First-principles data

- amorphous Mo0.79Ge0.21: r²SCAN (remark: a learned potential made the glass; some cells are partly ordered) harmonic heat capacity (100 K) 0.170 J/(g K), harmonic heat capacity (150 K) 0.217 J/(g K), harmonic heat capacity (200 K) 0.239 J/(g K), harmonic heat capacity (250 K) 0.251 J/(g K), harmonic heat capacity (300 K) 0.257 J/(g K), harmonic heat capacity (400 K) 0.264 J/(g K)
- amorphous Sb15Ge13Te48Se24: r2SCAN+rVV10 (remark: a learned potential made the glass) harmonic heat capacity (500 K) 0.228 J/(g K), harmonic heat capacity (600 K) 0.229 J/(g K)